DFT results

| Compound | Case | Theory | Remark | E<sub>t</sub> − E<sub>v</sub> (+2/+1), a-HfO<sub>2</sub> [eV] | E<sub>t</sub> − E<sub>v</sub> (+1/0), a-HfO<sub>2</sub> [eV] |
|---|---|---|---|---|---|
| an O vacancy near the interface of amorphous HfO2 on amorphous SiO2 | 5.5 Å into the amorphous SiO2 from interface 1 | HISS | one site in one model; a metastable level in HSE06; the same calculation in HSE06 missed its lab check | 2.55 | 1.31 |